r2SCAN+rVV10 gives In2HfBr6 (space group R-3) an effective mass of electrons of 2.20 m0.

r²SCAN gives monoclinic barium manganese neptunium sulfide (Ba2MnNpS6) (space group #12) an effective mass of electrons of 0.91 m0.

r2SCAN+rVV10 gives monoclinic rubidium sodium scandium chloride (RbNa2ScCl6) (space group #5) an effective mass of electrons of 12.00 m0.

r2SCAN+rVV10 predicts that monoclinic C8H12CuN2O8S2 (space group #14) has an effective mass of electrons of 23.00 m0.

r²SCAN predicts that Li4GaAl3O8 (space group R-3m) has an effective mass of electrons of 0.54 m0.

r2SCAN+rVV10 gives orthorhombic ClK2NaO (space group #38) an effective mass of electrons of 0.44 m0.

r2SCAN+U gives cubic lead manganese fluoride (PbMnF6) (space group #225) an effective mass of electrons of 6.90 m0.

r2SCAN+rVV10 predicts that tetragonal barium lead selenide (Ba4PbSe5) (space group #79) has an effective mass of electrons of 0.46 m0.

r2SCAN+U gives trigonal strontium nickel osmium oxide (SrNiOsO6) (space group #149) an effective mass of electrons of 0.80 m0.

r2SCAN+rVV10 gives orthorhombic KBi(C2O4)2·5H2O (space group #43) an effective mass of electrons of 7.40 m0.

r2SCAN+rVV10 predicts that monoclinic ordered SrI1.5Cl0.5 (space group #12) has an effective mass of electrons of 1.30 m0.

r²SCAN gives M-O4TaY an effective mass of electrons of 1.50 m0.

r2SCAN+rVV10 predicts that monoclinic F3N2Pd2 (space group #12) has an effective mass of electrons of 1.20 m0.

r²SCAN predicts that monoclinic potassium sodium platinum oxide (K3NaPt2O6) (space group #12) has an effective mass of electrons of 2.60 m0.

r2SCAN+U predicts that NiAlAtO6 (space group P42nm) has an effective mass of electrons of 0.33 m0.

r2SCAN+rVV10 gives tetragonal cesium strontium bromide (Cs3Sr2Br7) (space group #139) an effective mass of electrons of 0.39 m0.

r2SCAN+U gives rhombohedral barium niobium tungsten oxide (Ba2Nb3WO12) (space group #166) an effective mass of electrons of 0.83 m0.

r2SCAN+rVV10 predicts that rhombohedral ordered SrTe0.5S0.5 (space group #166) has an effective mass of electrons of 0.39 m0.

r2SCAN+U predicts that cubic cesium potassium molybdenum fluoride (Cs2KMoF6) (space group #225) has an effective mass of electrons of 0.47 m0.

r²SCAN predicts that orthorhombic bismuth neptunium molybdenum oxide (Bi2NpMoO8) (space group #65) has an effective mass of electrons of 0.83 m0.

r2SCAN+rVV10 gives triclinic C18H12Cl2N2O4 (space group #2) an effective mass of electrons of 7.50 m0.

r2SCAN+rVV10 gives triclinic C14H11NO2S (space group #2) an effective mass of electrons of 8.00 m0.

r2SCAN+rVV10 gives orthorhombic BiBrCu3O8Se2 (space group #59) an effective mass of electrons of 1.90 m0.

r2SCAN+rVV10 gives orthorhombic BaCuCmSe3 (space group #63) an effective mass of electrons of 0.61 m0.

r²SCAN gives rhombohedral yttrium silver titanium sulfide (Y3Ag3TiS8) (space group #166) an effective mass of electrons of 2.30 m0.

r²SCAN predicts that AlNbO4 (space group Pnc2) has an effective mass of electrons of 5.30 m0.

r2SCAN+U predicts that monoclinic BaMo2O16P4 (space group #14) has an effective mass of electrons of 6.90 m0.

r2SCAN+rVV10 predicts that monoclinic C16H16ClNO2S2 (space group #7) has an effective mass of electrons of 5.60 m0.

r2SCAN+rVV10 gives NaH2SI (space group Pmma) an effective mass of electrons of 0.38 m0.

r²SCAN predicts that tetragonal potassium molybdenum hydride (K3MoH8) (space group #121) has an effective mass of electrons of 4.40 m0.

r2SCAN+rVV10 predicts that trigonal cesium yttrium zinc chloride (CsYZnCl6) (space group #149) has an effective mass of electrons of 1.00 m0.

r2SCAN+rVV10 gives rhombohedral magnesium telluride (MgTe) (space group #160) an effective mass of electrons of 0.20 m0.